DFT results

Crystal; Space group; Method; Remark; Formation energy [eV per atom]
Si2GeS6; Fdd2; r²SCAN; -; -0.66
SrGeP2O8; C2/m; HSE06; -; -2.45
Hf2Te3Se; Cm; PBEsol; doubtful: it includes the strain energy of another functional's geometry; -0.93
MnAlSi; I4/mmm; PBEsol; -; -0.35
BaZnOTe; P3m1; PBEsol; -; -1.64
TiSiC2; P-4m2; MACE-MPA-0 (machine-learned potential); -; -0.12
Mg3Pt2In; P4/mmm; PBEsol; -; -0.61
LaHfPt2Ge2; P-3m1; MS-B86bl; -; -1.09